| Crystal | Space group | Case | Functional | Remark | Result |
|---|---|---|---|---|---|
| La₃MoO₆ | R-3 | neutral hydrogen interstitial, 40-atom simulation cell | CAM-B3LYP | not the ground state | calculated largest energy gap near the Fermi level 5.710 eV; calculated electronic gap between occupied and empty levels 5.710 eV; net μ_spin per cell 11 μB; largest atomic spin magnetic moment 2.079 μB |
| In₂Al(0 0 1) slab | C2/c | 13.3 Å slab | HSE06 | doubtful: it includes the strain energy of another functional's geometry | surface energy 0.5 J/m² |
| ReCl₂Br₂ | Immm | - | TASK | - | largest atomic spin magnetic moment 1.860 μB |
| SrPd₂InSn | - | (100) film, around 9 Å in thickness, indices relative to the ordered structure's axes | HSEsol | - | E_vac − E_F 3.8 eV |
| NiAs-type aluminium phosphide | - | oxygen replacing phosphorus, on 1 of 24 sublattice sites | r2SCAN | doubtful: two programs disagree under PBEsol | energy of substitution -3.2 eV |
| ZnPb₃Si₂ | Pn-3m | - | rSCAN | doubtful: it includes the strain energy of another functional's geometry | ΔE_f 0.4 eV/atom |
| Ti2VO6 | Pnnm | (100) surface, 7.0 Å film | HSE12s | - | calculated E_g 3.2 eV |
| Hg₃ZnS₄ | Cm | - | MACE-MPA-0 (machine-learned potential) | without LO-TO splitting | highest optical phonon frequency at Γ 282 cm⁻¹ |
| MgMnRhPt | - | (110) film, around 9 angstroms thick, outermost magnesium swapped out for zinc | HSE06 | - | E_vac − E_F 4.6 eV |
| Zr₄GaSi | P4/mcc | - | PBEsol | - | D(E) averaged from about 0.4 eV below to about 0.4 eV above E_F 0.826 states/eV per atom; G_Hill 76.24 GPa; isotropic Young's modulus in the Voigt–Reuss–Hill (VRH) scheme 189.9 GPa; elastic stiffness c11 195.8 GPa; elastic stiffness c12 80.82 GPa; elastic stiffness c13 88.25 GPa |
| LiTaCoAl | F-43m | - | PBEsol+DMFT | - | largest long-lived d-shell local moment in the paramagnetic state 0.000 μB; maximum equal-time d-shell moment 1.411 μB |
| ScNiSn | Pnma | (100) surface, 9.9 Å film | r2SCAN | - | E_vac − E_F 4.4 eV |